{"formula": "Na₄MnPu₃S₈", "sg": "R-3m, No. 166", "xc": "r2SCAN meta-GGA", "n(Mn 3d) per atom summed over filled states": 5.3, "manganese 3d band centre (filled states only, Fermi level at zero) [eV]": -3.03, "n(Pu 6d) per atom summed over filled states": 2.2, "n(Pu 5f) per atom summed over filled states": 5.2, "plutonium 5f band centre (filled states only, Fermi level at zero) [eV]": -1.32, "n(S 3p) per atom summed over filled states": 4.8}
{"formula": "Ag₈GaAl₄", "sg": "Amm2, No. 38", "xc": "r2SCAN meta-GGA", "n(Ag 4d) per atom summed over filled states": 9.8, "silver 4d band centre (filled states only, Fermi level at zero) [eV]": -5.43, "n(Ga 4s) per atom summed over filled states": 1.3, "gallium 4s band centre (filled states only, Fermi level at zero) [eV]": -5.82, "n(Ga 4p) per atom summed over filled states": 2.2, "gallium 4p band centre (filled states only, Fermi level at zero) [eV]": -3.89}
{"formula": "Y₁₂Fe₆Al", "sg": "Im-3, No. 204", "xc": "r2SCAN meta-GGA", "n(Y 4d) per atom summed over filled states": 2.1, "yttrium 4d band centre (filled states only, Fermi level at zero) [eV]": -1.43, "n(Fe 3d) per atom summed over filled states": 6.8, "iron 3d band centre (filled states only, Fermi level at zero) [eV]": -2.23, "n(Al 3p) per atom summed over filled states": 2.7, "aluminum 3p band centre (filled states only, Fermi level at zero) [eV]": -1.43}
{"formula": "ScNi₂In", "sg": "P6₃/mmc, No. 194", "xc": "r2SCAN meta-GGA", "n(Sc 3d) per atom summed over filled states": 1.9, "scandium 3d band centre (filled states only, Fermi level at zero) [eV]": -2.04, "n(Ni 3d) per atom summed over filled states": 8.9, "nickel 3d band centre (filled states only, Fermi level at zero) [eV]": -1.73, "n(In 5s) per atom summed over filled states": 1.3, "indium 5s band centre (filled states only, Fermi level at zero) [eV]": -6.32}